First-principles data

Si(100)-(2×1), with one Br on each dimer atom, etch step (*Si)2(*SiBr)SiBr + H2O(g) → (*Si)2(*SiBr)Si(OH) + HBr(g) (H2O replacing Br), 1.18 nm² cell by HSE06-D3(BJ)//r2SCAN+rVV10 (remark: not checked against measurements) => initial-state adsorption energy Ead (negative for binding) -0.25 eV, ΔE (separated reactants → separated products) 0.30 eV, reaction energy ΔEr (free reactants to adsorbed products, desorption excluded) -0.02 eV, E_des of the gaseous product 0.32 eV
OH/H-terminated Ge(100)-(2×1), one of each per dimer, with all OH groups on the same side of the dimer row, reaction O-H* + Ti(NMe2)4 → O-Ti(NMe2)3* + HNMe2 (first ligand exchange), surface supercell of 1.28 nm² by HSE06-D3(BJ)//r2SCAN+rVV10 (remark: not checked against measurements) => pre-reaction adsorption energy, negative when bound -1.00 eV, ΔE_rxn from the separated reactants to the separated products -1.52 eV, E(adsorbed products) − E(separated reactants), before desorption -1.51 eV, desorption energy of the volatile product -0.01 eV
β-Si3N4(0001) with 6.0 OH and 6.0 NH per nm², reaction O-H* + Si2Cl6 → O-Si(SiCl3)Cl2* + HCl (first ligand exchange; SiCl3 = trichlorosilyl), 1.50 nm² cell by rev-vdW-DF2//r2SCAN+rVV10 (remark: not checked against measurements; a more strongly bound state lies off this path; the gas binds more strongly elsewhere, from where a barrier would be higher) => reactant Ead (negative for exothermic adsorption) -0.40 eV
amorphous SiO2 terminated with free OH groups at 1.4 per nm², etch step (*O)Si(OH)3 + H2O(g) → *OH + Si(OH)4(g) (H2O breaking the last Si-O back bond; once the site has reacted with 2 H2O), reacting Si initially has O nearest neighbors at 1.61, 1.63, 1.63 and 1.63 Å and loses its bond to the one at 1.63 Å, 1.45 nm² cell by HSE06-D3(BJ)//r2SCAN+rVV10 (remark: not checked against measurements; one patch of a glass that a learned potential made; one site of one small amorphous model; the reference surface relaxed to a lower form; the surface is metastable, as it has a lower form) => initial-state adsorption energy Ead (negative for binding) -0.67 eV, ΔE (separated reactants → separated products) 0.94 eV, reaction energy ΔEr (free reactants to adsorbed products, desorption excluded) -0.19 eV, E_des of the gaseous product 1.14 eV
hydroxylated (-111) surface of monoclinic HfO2, bearing 2.3 terminal and 2.3 bridging OH groups per square nanometre, reaction O-H* + Cu(acac)2 → O-Cu(acac)* + Hacac (first ligand exchange), surface supercell of 1.31 nm² by r2SCAN+rVV10 (remark: not checked against measurements) => pre-reaction adsorption energy, negative when bound -2.46 eV, ΔE_rxn from the separated reactants to the separated products -0.45 eV, overall reaction energy at the best site found, separated reactants to separated products -0.68 eV, E(adsorbed products) − E(separated reactants), before desorption -1.36 eV, desorption energy of the volatile product 0.91 eV
clean AlN(000-1)-2×2 with Al adatoms, reaction B(C2H5)3(g) → B(C2H5)2* + C2H5* (dissociative adsorption; B(C2H5)2 goes to the N rest atom and C2H5 to the Al adatom) at an adatom and the nearest rest atom (bare Al and bare N), 1.00 nm² cell by r2SCAN+rVV10 (remark: not checked against measurements) => pre-reaction adsorption energy, negative when bound -1.66 eV, reaction energy ΔE, separated reactants → product -3.13 eV
Si0.5Ge0.5(100)-(2×1) with its dimer atoms each bearing one Cl, etch step H(g) → H (on the site's own Si), with the surface's Si-Ge parted (the first reaction of H• near the Si-Ge back bond of (*Ge)(*GeCl)(*Si)SiCl), cell area 1.22 nm² by HSE06-D3(BJ)//r2SCAN+rVV10 (remark: not checked against measurements; one random arrangement of the alloy) => binding energy of the reactant on the surface before reaction (negative if bound) -0.02 eV, ΔE_rxn (separated reactants → product) -1.30 eV